Simulation summary

PdAgAu₄ (space group P-1, #2)
functional: r2SCAN meta-GGA
states at Fermi level with spin-orbit coupling: 0.30 per eV per atom